Computed values

Within r2SCAN meta-GGA, Ca₆Se₃O₂ [C2/m] ((001) plane strained biaxially by -0.5%) is found to have a lattice parameter a of 6.562 Å, a b lattice parameter of 11.77 Å, a length of lattice vector c of 6.712 Å, a density ρ of 3.411 g/cc, an average nearest-neighbour interatomic distance of 2.586 Å and a shortest Se–neighbor distance in the first coordination shell of 2.814 Å.

Within rSCAN, BaNa₂S₂ [I4/mmm] is found to have a hole effective mass mh* harmonically averaged over directions of 0.758 m_e.